Simulation summary

Within DFT-r2SCAN, Be3N2 (space group Ia-3) is found to have an enthalpy of formation of -1.2 eV per atom. In the lab, it shows a formation enthalpy of -135.7 kcal/mol (298 K).
Within DFT-r2SCAN, hexagonal tungsten carbide is found to have an enthalpy of formation of -0.2 eV per atom. Experiment gives it a formation enthalpy of -41 kJ/mol, or -0.212 eV/atom (hexagonal).
Within r²SCAN+U, MgMnB2O5 (space group P-1) is found to have an enthalpy of formation of -2.7 eV per atom.
Bi$_{3}$AuO$_{6}$ (bismuth gold oxide) (space group P2/m) was studied in DFT-r2SCAN, where its enthalpy of formation equals -1.0 eV per atom.
Within DFT-r2SCAN, KTlO$_{2}$ (potassium thallium oxide) (space group R-3m) is found to have an enthalpy of formation of -1.2 eV per atom.
wurtzite aluminum phosphide (space group P6$_{3}$mc) was studied in DFT-r2SCAN, where its enthalpy of formation equals -0.7 eV per atom. Experimentally, AlP (F-43m) has a formation enthalpy of -166.5 kJ/mol (single crystal, 298 K).
Within DFT-r2SCAN, NiAuF (space group Pmn21) is found to have an enthalpy of formation of -0.9 eV per atom.
melilite-type Be$_{2}$Nd$_{2}$O$_{7}$Si was studied in DFT-r2SCAN, where its enthalpy of formation equals -3.4 eV per atom.
Within r²SCAN+U, CoAuO$_{2}$ (cobalt gold oxide) (space group R-3m) is found to have an enthalpy of formation of -0.9 eV per atom.
Within r²SCAN+rVV10, P$_{2}$S$_{6}$SbTl (space group P2$_{1}$) is found to have an enthalpy of formation of -0.4 eV per atom.
CoGeS (space group P21/c) was studied in DFT-r2SCAN, where its enthalpy of formation equals -0.4 eV per atom.
Within r²SCAN+rVV10, Zn$_{3}$In$_{2}$S$_{6}$ (zinc indium sulfide) (space group P3m1) is found to have an enthalpy of formation of -0.8 eV per atom.
Within DFT-r2SCAN, AgZnPO$_{4}$ (silver zinc phosphate) (space group P2$_{1}$/c) is found to have an enthalpy of formation of -1.8 eV per atom.
BaP$_{2}$O$_{6}$ (barium metaphosphate) (space group P2$_{1}$/c) was studied in DFT-r2SCAN, where its enthalpy of formation equals -2.7 eV per atom.
O$_{6}$RhTeY (space group P-31c) was studied in DFT-r2SCAN, where its enthalpy of formation equals -1.9 eV per atom.
Within r²SCAN+U, ErCrO$_{4}$ (erbium chromium oxide) (space group I4$_{1}$22) is found to have an enthalpy of formation of -2.8 eV per atom.